When HgSnF$_6$ [No. 148] is calculated with r2SCAN, the number of 5d electrons per mercury atom in filled states is 9.9, the centroid of the occupied Hg 5d PDOS (E$_{VBM}$ = 0) is -3.01 eV, the number of 5s electrons per tin atom in filled states is 0.5, the centroid of the occupied Sn 5s PDOS (E$_{VBM}$ = 0) is -6.04 eV, the number of 5p electrons per tin atom in filled states is 0.6 and the centroid of the occupied Sn 5p PDOS (E$_{VBM}$ = 0) is -3.39 eV.
We ran r2SCAN on Fe$_3$Co$_4$Zn [No. 123] and found that its DOS at E$_F$ is 0.61 per eV per atom.
We ran r2SCAN on TmIrSn [P-62m] and found that its DOS at E$_F$ is 0.59 per eV per atom.
We ran r2SCAN+rVV10 on Nb$_3$VTe$_6$ [No. 182] and found that its modulus of the V atomic spin moment with SO coupling is 2.13 μ_B and its total spin moment M$_{spin}$ with spin–orbit coupling (SOC) is 2.07 μB per formula unit.
When Na$_5$SrBr$_7$ [No. 63] is calculated with r2SCAN+rVV10, the principal EFG component V$_{zz}$ at the Sr site is 3.82 ×10²¹ V/m², the EFG asymmetry (Sr) is 0.80, the abs(C$_Q$) for Sr is 28.2 MHz and the highest Sr NQR frequency is 4.44 MHz.
We ran r2SCAN on Y$_2$Cu$_2$Ag [No. 65] and found that its interband imaginary permittivity ε″ at 0.5 eV is 61, its interband imaginary permittivity ε″ at 0.75 eV is 64, its interband imaginary permittivity ε″ at 1 eV is 45, its interband imaginary permittivity ε″ at 1.25 eV is 25, its interband imaginary permittivity ε″ at 1.5 eV is 15 and its interband imaginary permittivity ε″ at 2 eV is 7.9.
We ran r2SCAN on La$_4$FeZn$_3$ [No. 123] and found that its mean Bader effective charge Q$_B$ of La is 1.09 e, its mean Bader effective charge Q$_B$ of Fe is -1.11 e and its mean Bader effective charge Q$_B$ of Zn is -1.08 e.
We ran r2SCAN on W$_3$RhB$_3$ [No. 63] and found that its plasma frequency ω$_p$ is 3.54 eV, its root-mean-square Fermi velocity is 3.43 ×10⁵ m/s, its resistivity–mean free path product (ρλ) is 15.5 ×10⁻¹⁶ Ω m², its minimum plasma frequency is 2.93 eV, its largest principal plasma frequency is 4.27 eV and its product of bulk resistivity and mean free path (ρ$_{0λ}$) along the optimal axis is 11.2 ×10⁻¹⁶ Ω m².